Calculated properties

| Compound | System | Method | Remark | Ideal coercive field from the steepest point of the switching energy profile, forward [MV/cm] | Intrinsic Ec from the steepest slope of the path (backward) [MV/cm] |
|---|---|---|---|---|---|
| Pca2₁ ZrO2 with Y on 6.25% and W on 3.12% of the cation sites | cell relaxed to zero stress, single Zr29Y2WO64 SQS, all units switched together through Pbcm, oxygen penetrating the cation planes | r2SCAN+rVV10 | this method missed its lab check; real films switch at far lower fields | 14.0 | 14.0 |
| polar o-Hf0.5Zr0.5O2 with 6.25% of the cations replaced by Ba and 3.12% of the O sites left vacant as compensation | (001)-oriented film at -2% epitaxial strain, biaxial, one Hf15Zr15Ba2O62 special quasirandom structure, uniform switching through the Pbcm phase, oxygen ions passing through the cation planes | LDA | the same calculation in r2SCAN+rVV10 missed its lab check; real films switch at far lower fields | 17.2 | 19.1 |